1. VNi2Pt (I-4m2): r2SCAN+SOC V orbital magnetic moment (spin quantization axis along c) 0.009 Bohr magnetons
2. Cr1 N3 Sr1 (P21/m): r2SCAN+SOC Cr orbital moment for magnetization along [0.52 0 1] -0.009 Bohr magnetons, Cr orbital moment for magnetization along [1 0 −0.07] -0.012 Bohr magnetons
3. Co6AlGe (P4/mmm): r2SCAN+SOC Al orbital magnetic moment (spin quantization axis along c) -0.003 Bohr magnetons, m_orb(Al) for M ∥ a -0.002 Bohr magnetons
4. CuMnHfS4 (Imma): r2SCAN+SOC Mn orbital magnetic moment (spin quantization axis along c) -0.004 Bohr magnetons, Mn orbital magnetic moment (spin quantization axis along b) 0.002 Bohr magnetons
5. Mn1 N2 Na2 (Ibam): r2SCAN+SOC Mn orbital moment for magnetization along [1 0.01 0] -0.019 Bohr magnetons, Mn orbital moment for magnetization along [−0.02 1 0] -0.016 Bohr magnetons
6. Ca2 Cr1 F6 (P42/mnm): r2SCAN+SOC m_orb(Cr) for M ∥ a -0.017 Bohr magnetons
7. Eu2 I6 Sr1 (P-31m): r2SCAN+SOC Eu orbital magnetic moment (spin quantization axis along c) -0.003 Bohr magnetons, I orbital magnetic moment (spin quantization axis along c) 0.003 Bohr magnetons, Eu orbital moment for magnetization along [1 −1 0] -0.004 Bohr magnetons, I orbital moment for magnetization along [1 −1 0] 0.003 Bohr magnetons
8. MnNi2Rh3 (Cmmm): r2SCAN+SOC Mn orbital magnetic moment (spin quantization axis along b) 0.027 Bohr magnetons, Ni orbital magnetic moment (spin quantization axis along b) 0.034 Bohr magnetons, m_orb(Mn) for M ∥ a 0.030 Bohr magnetons, m_orb(Ni) for M ∥ a 0.037 Bohr magnetons
9. Mn1 Pd2 Sn1 (P4/mmm): r2SCAN+SOC Mn orbital magnetic moment (spin quantization axis along c) 0.016 Bohr magnetons, m_orb(Mn) for M ∥ a 0.011 Bohr magnetons
10. YFeAl2 (Cmcm): r2SCAN+SOC Y orbital magnetic moment (spin quantization axis along b) -0.007 Bohr magnetons, Fe orbital magnetic moment (spin quantization axis along b) 0.067 Bohr magnetons, m_orb(Y) for M ∥ a -0.007 Bohr magnetons, m_orb(Fe) for M ∥ a 0.056 Bohr magnetons
11. TaCrIr2 (P4/mmm): r2SCAN+SOC m_orb(Cr) for M ∥ a 0.025 Bohr magnetons
12. Al1 Fe1 Zr4 (P4/mcc): r2SCAN+SOC Zr orbital magnetic moment (spin quantization axis along c) -0.011 Bohr magnetons, Fe orbital magnetic moment (spin quantization axis along c) 0.037 Bohr magnetons, m_orb(Zr) for M ∥ a -0.011 Bohr magnetons